Calculated properties

[r²SCAN-D4//ωB97X-D3(BJ)] gaseous CH2SiH3, name: silylmethyl radical (remark: this method's mean absolute error is over its lab check's limit): adiabatic electron affinity = 0.86 eV
[LAK on r²SCAN geometries] amorphous phase of InGaZnO₄ (270 K/ps quench), O atom (neighbours Ga at 1.96 Å (which has 5 O), In at 2.08 Å (4 O), Zn at 2.24 Å (5 O), In at 2.26 Å (6 O); 3.51 Å from the defect) at an O vacancy (charge +1; the missing O was bonded to 2 In and 1 Ga; nearest metals In at 2.0 Å, In at 2.1 Å, Ga at 2.3 Å, Ga at 3.5 Å and In at 3.8 Å) (remark: not checked against measurements; a learned potential made the glass; this form is never the stable one in HSE06): isotropic ¹⁷O hyperfine coupling = -54.6 MHz, principal ¹⁷O hyperfine value (smallest in size) = -38.6 MHz, principal ¹⁷O hyperfine value (middle in size) = -39.1 MHz, principal ¹⁷O hyperfine value (largest in size) = -86.2 MHz
[r²SCAN+rVV10] Si(100)(2×1)-Cl, one Cl atop each dimer atom, etch step (*Ge)2(*SiCl)SiCl + HCl(g) → (*Ge)2SiCl2 + *SiHCl (HCl breaking the Si-Si dimer bond; Ge in place of two of the site's Si neighbours), 1.18 nm² supercell (remark: not checked against measurements): adsorption energy before reaction (negative if bound) = -0.15 eV, reaction energy (from the separated reactants to the product) = -0.13 eV
[HSE06] beta-Si₃N₄, point defect Hf(Si), charge -1, spin 1/2, about Cs symmetry, nucleus: Si with 4 N at 1.65 to 1.75 Å, 3.06 Å from the atom with the most spin, mean of 2 alike (remark: the isotropic part lacks core polarization): principal ²⁹Si hyperfine value (smallest in size) = -60.6 MHz, principal ²⁹Si hyperfine value (middle in size) = -60.8 MHz, principal ²⁹Si hyperfine value (largest in size) = -70.0 MHz